First-principles data

| formula | space group | system | theory | remark | result |
|---|---|---|---|---|---|
| (0 0 1)-oriented InCuSrS3 surface | P21/m | 8.1 Å slab | DFT (r2SCAN) | - | ionization potential 4.89 eV |
| PtNi3Ta4Si4 | P-43m | - | DFT (r2SCAN) | - | volume 15.6 Å³ per atom |
| Mg2CdHgSe4 | Cm | (010) surface, 6.4 Å film | hybrid DFT (HSE06) | - | calculated band gap 2.63 eV |
| Pd7Pt2 | P-31m | neutral vacant platinum site (Va(Pt)), supercell of 27 atoms, under palladium-rich conditions | DFT-LDA | doubtful: it includes the strain energy of another functional's geometry | defect formation energy 1.96 eV |
| (11-20)-oriented HfScN surface | P3m1 | 6.4 Å slab | DFT (PBEsol) | - | work function 3.20 eV |
| InSiS3 | P-31m | antimony on the silicon site (Sb(Si)), 1/6 substitution | rSCAN | doubtful: it includes the strain energy of another functional's geometry | substitution energy 2.31 eV |
| Sr3Ag2 | R-3 | neutral Ag-on-Sr antisite (4-fold site), 30-atom cell | DFT (r2SCAN) | - | mean outward shift of the defect site's first shell of neighbours 0.044 Å; largest shift of a host atom 0.263 Å |
| RbLiCl2 | P4/nmm | (100) surface, 9.4 Å film | HSE12s | - | ionization potential 7.55 eV |
| Al4Ni2Rh | C2/m | - | PET-OMat-S (machine-learned potential) | - | volume 13.8 Å³ per atom |
| (10-10)-oriented PtCo4Fe surface | P6/mmm | 3.5 Å slab | DFT (r2SCAN) | - | net moment 1.94 μB per atom |
| (1 0 0)-oriented ordered CdSe0.5Te0.5 surface | P4/nmm | 8.3 Å slab | r2SCAN+D4 | doubtful: it includes the strain energy of another functional's geometry | surface energy 0.25 J/m² |
| Zn8LaMg4 | C2/m | - | hybrid DFT (HSE06) | - | density of states within about 0.4 eV of the Fermi level 0.237 states/eV per atom |